With ωB97X-D3(BJ), we obtain for Ga(C$_2$H$_5$)$_2$F + HF → Ga(C$_2$H$_5$)F$_2$ + C$_2$H$_6$ (gas-phase protonolysis) a Ga–F internuclear separation for the new bond in the first-listed product of 1.75 Å, a first-product Mayer bond order for the newly created Ga–F bond of 0.98, a Hirshfeld charge of Ga in the first product of 0.67 e, a newly formed H–C bond distance in product 2 of 1.10 Å and a H-C Mayer BO (bond formed, product 2) of 0.98. With ωB97X-D3(BJ), we obtain for the ligand-exchange pathway from GaH$_2$F + BH$_3$ to GaH$_3$ + BH$_2$F in the gas phase a reacting Ga-F bond length in reactant 1 of 1.76 Å, a first-reactant Mayer bond order for the Ga–F bond that undergoes reaction of 0.95, a q$_{Hirshfeld}$(Ga) in the first reactant of 0.54 e, a length of the reacting B–H bond in the second reactant of 1.20 Å, a B-H Mayer BO (reacting bond, reactant 2) of 0.98 and a B Hirshfeld charge (reactant 2) of 0.18 e.